Computed values

| Compound | Symmetry | Method | Voigt–Reuss–Hill shear modulus [GPa] | Isotropic Young's modulus in the Voigt–Reuss–Hill (VRH) scheme [GPa] | Elastic tensor component C$_{11}$ [GPa] | Elastic tensor component C$_{12}$ [GPa] | Elastic tensor component C$_{44}$ [GPa] | measured |
|---|---|---|---|---|---|---|---|---|
| cubic cadmium selenide | F$\bar{4}$3m | PBE+D3(BJ) | 14.04 | 38.58 | 61.10 | 45.62 | 20.91 | CdSe (F-43m): Young's modulus = 53 GPa (film, on GaSb (211)B substrate, nanoindentation); CdSe (P63mc): shear modulus = 15.3 GPa |